Computed values

Crystal; Case; Functional; Remark; Initial-state O 1s core-level binding energy shift relative to the O average in the defect-free film [eV]; ΔEB(O 1s, initial state) with respect to the same site in the defect-free cell [eV]
amorphous Ga-Zn oxide (Ga:Zn = 1:2); "O atom (bonded to 2 Ga and 2 Zn; 3.32 Å from the defect) at interstitial H (charge -1; as a hydroxyl; nearest metals Ga at 2.3 Å, Zn at 2.4 Å, Ga at 2.6 Å, Ga at 2.7 Å and Zn at 2.8 Å)"; r2SCAN meta-GGA; "not checked against measurements; a learned potential made the glass; it may ionize in a larger cell; metals trap two of the electrons, and in HSE06 such forms are almost never as stable as charge +1; without the cell's charged background, about 0.2 eV higher per unit of positive charge; with the core hole its sign may differ"; 0.69; -0.06
amorphous oxide of In and Zn in the atomic ratio 2:1; "O atom (bonded to 2 In and 1 Zn; 2.88 Å from the defect) at an O vacancy holding one H (charge +1; as H on metal; the missing O was bonded to 3 In and 1 Zn; nearest metals In at 1.9 Å, In at 2.3 Å, In at 2.3 Å, Zn at 2.7 Å and In at 3.3 Å)"; r2SCAN meta-GGA; "not checked against measurements; a learned potential made the glass; without the cell's charged background, about 0.2 eV higher per unit of positive charge; with the core hole its sign may differ"; -0.55; 0.15
a-In–Ga–Zn–O with cation ratio In:Ga:Zn = 3:2:1; "O atom (bonded to 1 In and 2 Ga; 2.36 Å from the defect) at an O vacancy (charge +2; the missing O was bonded to 1 In and 2 Ga; nearest metals Ga at 1.7 Å, In at 2.4 Å, Ga at 2.9 Å, Ga at 3.0 Å and In at 3.4 Å)"; r2SCAN meta-GGA; "not checked against measurements; a learned potential made the glass; includes a lasting rearrangement of the glass; without the cell's charged background, about 0.2 eV higher per unit of positive charge; with the core hole its sign may differ"; 0.62; 0.21
a-In–Ga–Zn–O with cation ratio In:Ga:Zn = 2:1:3; "O atom (bonded to 3 In and 1 Zn; 3.36 Å from the defect) at an O vacancy (charge 0; the missing O was bonded to 2 In and 2 Zn; nearest metals In at 1.3 Å, Zn at 2.1 Å, In at 2.4 Å, Zn at 3.1 Å and Zn at 3.1 Å)"; r2SCAN meta-GGA; "not checked against measurements; a learned potential made the glass; with the core hole its sign may differ"; -0.20; -0.15
amorphous oxide of Ga and Zn in the atomic ratio 1:1; "O atom (bonded to 2 Ga and 1 Zn; 3.20 Å from the defect) at an O vacancy holding one H (charge -1; as H on metal; the missing O was bonded to 2 Ga and 1 Zn; nearest metals Ga at 1.7 Å, Ga at 2.0 Å, Zn at 2.2 Å, Ga at 3.6 Å and Ga at 3.6 Å)"; r2SCAN meta-GGA; "not checked against measurements; a learned potential made the glass; metals trap two of the electrons; without the cell's charged background, about 0.2 eV higher per unit of positive charge; with the core hole its sign may differ"; -0.32; -0.43
amorphous oxide of In and Zn in the atomic ratio 1:2; "O atom (bonded to 4 In; 2.63 Å from the defect) at an O vacancy holding one H (charge -1; as H on metal; the missing O was bonded to 2 In and 2 Zn; nearest metals Zn at 1.9 Å, In at 2.1 Å, In at 2.3 Å, Zn at 2.7 Å and Zn at 3.2 Å)"; r2SCAN meta-GGA; "not checked against measurements; a learned potential made the glass; it may ionize in a larger cell; metals trap two of the electrons, and in HSE06 such forms are almost never as stable as charge +1; without the cell's charged background, about 0.2 eV higher per unit of positive charge; with the core hole its sign may differ"; -0.20; -0.11
amorphous InGaZnO₄ generated with a cooling rate of 3 K/ps; "O atom (bonded to 1 In, 1 Ga and 1 Zn; 2.36 Å from the defect) at interstitial H (charge -1; as H on metal; nearest metals Zn at 1.6 Å, Ga at 1.7 Å, Zn at 3.0 Å, Ga at 3.2 Å and In at 3.3 Å)"; r2SCAN meta-GGA; "not checked against measurements; a learned potential made the glass; usually not the lowest form at this charge; without the cell's charged background, about 0.2 eV higher per unit of positive charge; with the core hole its sign may differ"; -0.67; -0.49
amorphous Ga-Zn oxide (Ga:Zn = 5:1); "O atom (bonded to 3 Ga; 2.77 Å from the defect) at interstitial H (charge -1; as a hydroxyl; nearest metals Ga at 2.4 Å, Ga at 2.5 Å, Ga at 2.9 Å, Ga at 3.0 Å and Ga at 3.2 Å)"; r2SCAN meta-GGA; "not checked against measurements; a learned potential made the glass; metals trap two of the electrons; includes a lasting rearrangement of the glass; without the cell's charged background, about 0.2 eV higher per unit of positive charge; with the core hole its sign may differ"; 0.26; -0.42
amorphous In-Ga oxide (In:Ga = 1:5); "O atom (bonded to 3 Ga; 2.71 Å from the defect) at an O vacancy (charge 0; the missing O was bonded to 3 Ga; nearest metals Ga at 1.7 Å, Ga at 2.2 Å, Ga at 2.2 Å, Ga at 3.4 Å and Ga at 3.5 Å)"; r2SCAN meta-GGA; "not checked against measurements; a learned potential made the glass; includes a lasting rearrangement of the glass; with the core hole its sign may differ"; 0.13; 0.41